1. trigonal Al$_{3}$As$_{3}$GaSb(11$\bar{2}$0) surface [P3m1], 8.2 Å slab: HSE06 electron affinity 3.67 eV
2. orthorhombic ordered InP$_{0.5}$As$_{0.5}$(100) surface [Pmn2$_{1}$], 4.2 Å slab: HISS electron affinity 3.40 eV
3. TlCrOsO6 [P312], (11-20) surface, 5.1 Å film: HISS electron affinity 4.25 eV
4. Ba2Zr3O8 [C2/m], (110) surface, 11.5 Å film: SG4 electron affinity 1.19 eV
5. rhombohedral As$_{2}$Li$_{4}$Sr(11$\bar{2}$0) surface [R$\bar{3}$m], 10.9 Å slab: SCAN electron affinity 2.68 eV
6. CaO4Cl2, sheet: r2SCAN+rVV10 electron affinity 1.60 eV
7. MgCd2SSe2 [Imm2], (010) surface, 12.6 Å film: HLE17 electron affinity 4.96 eV
8. trigonal Cl$_{6}$CrNaTl$_{2}$(11$\bar{2}$0) surface [P$\bar{3}$m1], 10.3 Å slab: PBEsol electron affinity 4.40 eV